Computed values

Within optB88-vdW, HfSnS$_2$Se$_2$ (P3m1) (+2% biaxial strain in the (0001) plane, other dimensions held) is found to have a strain energy E$_s$ of 8.560 meV per atom and an avg. in-plane stress (+ = tension) of 2.634 GPa. Within DFT (LDA), LaPb$_3$ (Pm$\bar{3}$m) is found to have a VRH Poisson's ratio of 0.317, a polycrystalline longitudinal sound velocity of 2.872 km s⁻¹, an aggregate shear-wave velocity V$_S$ of 1.487 km s⁻¹ and a Debye temperature from elastic constants of 163.0 K. Within r2SCAN+rVV10, a sheet of SnGeSe2 (+3% biaxial strain in its plane) is found to have a conduction band minimum below the vacuum level of 3.86 eV. Within DFT (r2SCAN), Au2InScF6 (Fm-3m) (remark: doubtful: it includes the strain energy of another functional's geometry) is found to have an enthalpy of formation of -2.20 eV atom⁻¹. CoRu$_2$Si$_6$ (P$\bar{3}$m1) was studied in PET-OMat-S (machine-learned potential), where its Hill-averaged shear modulus G$_H$ equals 38.61 GPa, its modulus of elasticity (Hill average) equals 107.4 GPa, its elastic tensor component C$_{11}$ equals 197.9 GPa, its elastic tensor component C$_{12}$ equals 127.0 GPa, its elastic tensor component C$_{13}$ equals 152.5 GPa and its elastic tensor component C$_{33}$ equals 224.9 GPa. Within DFT (LDA), Ag$_3$In$_4$Sn (Pm) (+1% uniaxial strain along [001]) is found to have a volume of 21.7 Å³ per atom. Sn2STe (Cm) (-3% uniaxial strain along [100]) was studied in DFT (PBEsol), where its computed energy gap equals 0.00 eV. Within DFT (LDA), SbBP$_2$ (P3m1) (at 3 GPa) is found to have a DOS within ~0.4 eV of E$_F$ of 0.287 states/eV per atom.